Calculated properties

## SrCaZrPbO6 (R3)
DFT-PBEsol results
bulk modulus: 133 GPa

## FeTl<sub>3</sub> (P4<sub>2</sub>/mnm, no. 136)
r2SCAN+rVV10 results
density of states within about 0.4 eV of the Fermi level: 0.516 states/eV per atom
spin polarisation near the Fermi level: -13.21 %
largest spin moment on one atom: 2.886 μB